compound; space group; case; functional; remark; result
TiO₂ (anatase, (101) surface, no adsorbates); -; ordered monolayer of the thiol C18H38S (R-SH → RS* + H*, R = octadecyl, H* on a surface anion); optB88-vdW on rev-vdW-DF2 geometries; "this kind of calculation missed its lab check; at one density or more, not every molecule is bonded to the surface; at one density or more, protons moved, so the layer isn't quite the equation's product"; molecular areal density of lowest energy per molecule (candidates 2.58, 3.45 and 5.17) 2.58 molecules/nm²
non-polar Pbcn-phase HfO₂:Sn (3.12% cation-site substitution) with uncompensated vacancies on 1.56% of the O sites; -; zero pressure, one Hf₃₁SnO₆₃ SQS; HSE06 on r2SCAN+rVV10 geometries; not checked against measurements; calculated energy band gap (counting any defect levels) 4.3 eV
amorphous oxide with a metal composition of In:Ga:Zn = 3:1:1; -; "O atom (bonded to 4 Zn; 2.81 Å from the defect) at an O vacancy holding two H (charge 0; as two H on metals; the missing O was bonded to 1 In and 3 Zn; nearest metals Zn at 1.9 Å, Zn at 2.1 Å, In at 2.1 Å, Zn at 2.8 Å and Zn at 3.3 Å)"; r²SCAN; "not checked against measurements; a learned potential made the glass; with the core hole its sign may differ"; "O 1s binding energy shift in the initial-state approximation, relative to the O mean in the pristine film 0.50 eV; initial-state contribution to the O 1s binding energy shift, referenced to the same atom with no defect present 0.13 eV"
an isolated pair of neutral Te and Xe atoms; -; lowest electronic state found, relative to the separate atoms; scalar-relativistic CCSD(T); not checked against measurements; "pair potential V(r) at r = 1.4 Å 75.74 eV; pair potential V(r) at r = 1.5 Å 53.46 eV; pair potential V(r) at r = 1.6 Å 37.60 eV; pair potential V(r) at r = 1.8 Å 18.26 eV; pair potential V(r) at r = 2 Å 8.660 eV; pair potential V(r) at r = 2.2 Å 4.073 eV"
a-Al₂O₃ slab with 7.2 surface OH per nm²; -; "MoCl5 adsorbed on a full inhibitor layer of iodoethane (bound by EtI + H* → C2H5* + HI; 4.5 per nm²), surface cell area 1.11 nm²"; transition-state theory on HSE06-D3(BJ)//r2SCAN+rVV10; "not checked against measurements; one patch of a glass that a learned potential made; the slab has a lower form; with estimated vibrations"; "activation energy of non-dissociative desorption at 400 °C (Arrhenius) 1.19 eV; log10 of the rate coefficient for molecular desorption in s⁻¹ at 250 °C 7.9; log10 of the rate coefficient for molecular desorption in s⁻¹ at 400 °C 10.5; log10 of the rate coefficient for molecular desorption in s⁻¹ at 550 °C 12.1"
gaseous S2F2; -; name: disulfur difluoride; binary-encounter-Bethe (BEB) theory on Hartree-Fock orbitals with an ωB97M-V threshold; not checked against measurements; "Maxwellian electron-impact ionization rate coefficient at T_e = 2 eV 1.1e-16 m³/s; Maxwellian electron-impact ionization rate coefficient at T_e = 3 eV 1e-15 m³/s; Maxwellian electron-impact ionization rate coefficient at T_e = 5 eV 7.4e-15 m³/s; Maxwellian electron-impact ionization rate coefficient at T_e = 10 eV 4.3e-14 m³/s"
a-InGaZnO₄ (low density, 5.53 g/cc); -; "In atom (bonded to 5 O; to 6 O without the defect; 3.11 Å from the defect) at interstitial H (charge +1; as a hydroxyl; nearest metals In at 2.6 Å, In at 2.7 Å, Zn at 2.8 Å, Zn at 3.0 Å and In at 3.1 Å)"; r²SCAN; "such values missed their lab check, which had only other elements; a learned potential made the glass"; "¹¹⁵In C_Q 245 MHz; quadrupole asymmetry parameter η 0.28"
hafnium dioxide; Pca2₁; H interstitial, charge -1, C1 symmetry, local vibrational mode: the 3rd highest of 3; r²SCAN; -; "H→D isotope shift of the defect's harmonic vibrational frequency -273.5 cm⁻¹; ratio of harmonic wavenumbers before and after replacing the H atom in the defect with deuterium 1.322"
gas-phase reaction B(NMe2) → B + NMe2; -; -; a collision-limit estimate on ωB97M(2)//PBE0-D3(BJ); not checked against measurements; "log10(k∞,max/s⁻¹) at 200 °C -39.0; log10(k∞,max/s⁻¹) at 300 °C -29.2; log10(k∞,max/s⁻¹) at 400 °C -22.3"
hydroxylated bixbyite Y₂O₃(111) (3.1 bridging OH/nm²) after adsorption of 4.1 HF/nm²; -; 1.94 nm² supercell; RPBE//r2SCAN+rVV10; -; modification-induced vacuum level shift, measured against the potential deep inside the slab -0.09 eV
atomic Br adsorbed on N-terminated ε-TaN(10-11); -; -; r2SCAN+rVV10//rev-vdW-DF2; the same calculation in rev-vdW-DF2 missed its lab check on binding energies; "free energy of adsorption with harmonic vibrational contributions at 200 °C and 10 Pa -3.52 eV; free energy of adsorption with harmonic vibrational contributions at 300 °C and 10 Pa -3.32 eV; free energy of adsorption with harmonic vibrational contributions at 400 °C and 10 Pa -3.12 eV"
one Mo atom adsorbed on W(110) containing 25 at.% Mo in the topmost layer; -; -; r2SCAN+rVV10; "not checked against measurements; the added element's arrangement is assumed"; surface migration energy by the hopping mechanism, easiest direction 0.817 eV
elementary step CH₃CHC(O)CHCCHC* + O* → CH₂CHC(O)CHCCHC* + OH* on Ru(0001); -; -; harmonic transition-state theory on rev-vdW-DF2; this method missed its lab check on barriers; "200 °C forward rate constant per site at unit coverages, log10(k/s⁻¹) -0.1; 300 °C forward rate constant per site at unit coverages, log10(k/s⁻¹) 2.2; 400 °C forward rate constant per site at unit coverages, log10(k/s⁻¹) 3.8; common logarithm of the rate constant of the back reaction in s⁻¹ per site, at 300 °C and unit coverages 3.5"
interface between Al- and Al₂-terminated θ-CuAl₂(110) slabs with 8.2 interfacial O atoms per nm²; -; from bottom to top, no twist between close-packed directions; r²SCAN; "this method missed its lab check; an idealized interface; the parted faces rebuild"; work of separation at the weakest cut 1.66 J/m2
amorphous Ga₂O₃; -; "O atom (bonded to 3 Ga; 3.99 Å from the defect) at interstitial H (charge -1; as a hydroxyl; nearest metals Ga at 2.6 Å, Ga at 2.6 Å, Ga at 2.8 Å, Ga at 2.9 Å and Ga at 3.1 Å)"; HSE06 on r2SCAN geometries; "such values missed their lab check; a learned potential made the glass; metals trap two of the electrons, and in HSE06 such forms are almost never as stable as charge +1; includes a lasting rearrangement of the glass"; C_Q(¹⁷O) 4.96 MHz
tetragonal (P4mm) KNbO₃(001) sandwiched between short-circuited Al(001) electrodes; -; 16 cation planes thick, ending in NbO2 below and KO above, fcc Al strained to fit the film, abrupt single-domain model; r2SCAN+rVV10; not checked against measurements; "minimum principal strain of the electrode matched to the film (tensile positive) -0.4 %; first principal strain ε_1 of the electrode lattice-matched to the film (tension positive) -0.4 %"
transition state of the second step of aqueous silicon–nitrogen bond cleavage by H₃PO₄ in the silicon nitride model compound Si(NH₂)₂F–NHSiH₃; -; "2 further explicit waters, etchant at 1 mol/L, associative path; at this point: 2 H transfers"; B3LYP-D4/C-PCM; -; "Si–N distance to the leaving group 1.716 Å; modulus of the imaginary frequency ω_i 932 cm⁻¹"
half-Heusler MgNiSb; F-43m; r2SCAN structure; LAK; -; Fermi velocity averaged over the Fermi surface 7.46 ×10⁵ m/s
unsaturated As bond with As, Ga and In back-bonds, one each, near the interface of Al₂O₃ on As-terminated In₀.₅Ga₀.₅As(001); -; 1.3 Å into the In0.5Ga0.5As from interface 1, the upper As-terminated (001) face of In0.5Ga0.5As against Al2O3, total charge 0, reaction: As-H + H2O → As-OH + H2; HSE; "one path at one site in one model; an end point may not be fully relaxed; not checked against measurements"; "E_IS − [E(neutral passivated site) + E(H₂O, gas)] -0.18 eV; E_final − [E(isolated neutral passivated site) + E(H₂O, gas)] 0.38 eV"
the aqueous cleavage of the Si-N bond of Si(NHSiH3)(NH2)2-NHSiH3 (a cluster model of silicon nitride) by OH⁻; -; 3 further explicit waters, etchant at 1 mol/L, an alternative to the lowest path found, associative path; LC-ωPBE-D3(BJ)/SMD//B3LYP-D4; "this method missed its lab check; ωB97M-V's Si-N barriers are far below those from measured etch rates"; Gibbs free energy barrier at 25 °C (largest rise from the reactants or any preceding minimum) 62.9 kJ/mol
YPd; Cmcm; r2SCAN structure, axes a < c < b; r2SCAN + spin-orbit coupling + Boltzmann transport with a constant mean free path; not checked against measurements; "orbital magnetoresistance with the field perpendicular to the current (three-axis average, field × mean free path = 100 T nm) 0.96 %; orbital magnetoresistance with the field perpendicular to the current (three-axis average, field × mean free path = 1000 T nm) 27 %; orbital Δρ_∥/ρ_0 averaged over three axes at Bℓ = 100 T·nm 0.31 %; orbital Δρ_∥/ρ_0 averaged over three axes at Bℓ = 1000 T·nm 12 %"
otherwise H-covered Si(001)-2×1; -; gain peak (mostly the symmetric N-H stretch of NH2 bonded to Ge) in the infrared difference spectrum (after less before, reacting groups only, field normal to the surface, 20 cm-1 line width) of the step NH3(g) → NH2* + H* (at the two atoms of one dimer (bare Ge and bare Ge)), 2.4 nm² cell; r2SCAN+rVV10; "not checked against measurements; this method's intensities are noisy on Si and Ge, and weak ones by twofold or more; the product may have lower forms"; IR intensity gained per cell (single-line equivalent at equal height) 2.5 km/mol
diamond-cubic germanium; Fd3̄m; substitutional Ir atom, net magnetization 0 μB (q = +1), 1 μB (q = 0); HSE; "the carrier changes its orbital on the way; such barriers missed their lab check, and real ones can be far lower"; "hole capture barrier E_b (classical, CCD, initial charge state q = 0) 0.14 eV; nonradiative hole capture barrier in the Marcus approximation, charge state 0 before capture 0.16 eV"
reaction chain-C6* → CCCCC* + C* on Al/Ni-terminated NiAl(110); -; chain-C6: a chain of bare carbon atoms; rev-vdW-DF2; not checked against measurements; surface reaction energy ΔE, each adsorbate in its own cell 0.03 eV